Computed values

Calculations on a H interstitial (Hᵢ) in LaPdZn (Pnma) with r2SCAN yield an interstitial hydrogen binding energy of 0.23 eV, an effective volume of one added hydrogen atom of 3.2 Å^3 and a change in total cell magnetisation on addition of one hydrogen atom of 0.00 Bohr magnetons.

Calculations on a B interstitial (Bᵢ) in HfZr₂C₃ (P3̄m1) with r2SCAN yield a change in total cell magnetisation on addition of one boron atom of 0.00 Bohr magnetons.

With r2SCAN, we obtain for a Cu₅Ge₂(010) slab (Cmcm) a surface energy per unit area of 0.92 J m⁻².

With r2SCAN+rVV10, we obtain for Cu₂SnSe₂S (Cc) a theoretical density of 5.53 g cm⁻³, an energy relative to competing phases of 34 meV per atom and a crystal binding energy relative to isolated atoms of 3.72 eV per atom.